Within r²SCAN, ZnPbP2 in I-42d (+2% biaxial strain in the (001) plane) is found to have a mean atomic volume of 24.3 Å3/atom.

Within HISS, InZn2Zr in No. 119 is found to have a mean atomic volume of 18.9 Å3/atom.

Within MS1, Si5Sn3 in No. 160 is found to have a mean atomic volume of 25.5 Å3/atom.

ZrVB4 in P6/mmm (1 + 1 superlattice) was studied in GGA-PBEsol, where its mean atomic volume equals 8.8 Å3/atom.